Computed values

monoclinic Ba1 F12 V2 (C2, monoclinic) was studied in r2SCAN+rVV10, where its elastic constant (C11) equals 40.4 GPa, its elastic constant (C12) equals 14.0 GPa, its elastic constant (C13) equals 11.0 GPa, its elastic constant (C22) equals 46.6 GPa, its elastic constant (C23) equals 10.5 GPa and its elastic constant (C33) equals 42.3 GPa.

Within r2SCAN+rVV10, monoclinic Br12 Pb5 Sr1 (C2/m, monoclinic) is found to have an energy of formation of -1.24 eV per atom.

hexagonal Ag2 Mg1 Sr1 (P6_3/mmc, hexagonal) was studied in r²SCAN, where its shear modulus equals 17.4 GPa, its Young's modulus equals 44.9 GPa, its Poisson ratio equals 0.29, its density equals 5.21 g/cm³, its hydrostatic bulk modulus equals 32.6 GPa and its universal anisotropy index equals 0.38.

Within r²SCAN, Mg2Pt3Si5 (Cmc21) is found to have a unscreened plasma energy of free electrons of 3.67 eV, a least unscreened plasma energy over polarisations of 2.14 eV, a lowest plasmon of 19.53 eV, a sunlight absorbed by an opaque piece of 44 %, a daylight through a 10 nm film of 27 % and a width of hyperbolic range of 0.00 eV.